When Mo on W's site in 2H-WSe2 [P63/mmc] (2H polytype, at the measured lattice, charge 0, atom: Se with 1 Mo at 2.52 Å and 2 W at 2.52 Å, 2.5 Å from the defect) is calculated with r2SCAN ΔSCF (remark: such values missed their lab check, which had only other elements), the Se 3d core-level binding energy shift from the defect-free crystal is -0.05 eV, the Se 3d initial-state CLS vs. defect-free bulk is -0.02 eV and the final-state contribution to the Se 3d core-level shift relative to the perfect crystal is -0.03 eV. We ran PBEsol ΔSCF on r2SCAN geometries on the Se-Ge pair (SeSi–GeSi) in diamond cubic Si (charge +2, atom: Se with 3 Si at 2.49 Å and 1 Ge at 2.62 Å, part of the defect) (remark: such values missed their lab check, which had only other elements; one k-point can split like atoms by about 0.3 eV; less sure, as charge may have moved towards the hole) and found that its Se 3d core-level binding energy shift relative to substitutional Se on the Si site in charge state 0 is 1.11 eV. When a Se atom (bonded to 3 W at 2.51 to 2.53 Å and 1 Hf at 3.33 Å; 1.6 Å into the monolayer WSe2 from the interface) in a stack of amorphous HfO2 on monolayer WSe2 is calculated with PBEsol ΔSCF on HSE06+D3(BJ) geometries (remark: atoms' shifts narrowly missed their lab check; one small model of the interface), the core-level Se 3d binding-energy shift (relative to the mean line inside the monolayer WSe2) is 0.21 eV, the initial-state part of the Se 3d shift (relative to the mean line inside the monolayer WSe2) is 0.22 eV and the final-state (screening) part of the Se 3d shift (relative to the mean line inside the monolayer WSe2) is -0.01 eV.